First-principles data

formula	space group	system	method	remark	isotropic ¹⁷⁷Hf hyperfine coupling a [MHz]	axial ¹⁷⁷Hf hyperfine coupling b (A∥ = a + 2b) [MHz]
monoclinic hafnium oxide	P21/c	nitrogen dopant on an oxygen site (N_{O}), charge 0, spin 1/2, on the O site with 3 Hf at a mean 2.08 Å, about C1 symmetry, nucleus: Hf with 6 O at 2.03 to 2.25 Å and 1 N at 2.18 Å, 2.18 Å from the atom with the most spin	DD-PBE0 on HSE06 geometries	this charge is never the stable one; the isotropic part lacks core polarization	-18.3	-0.65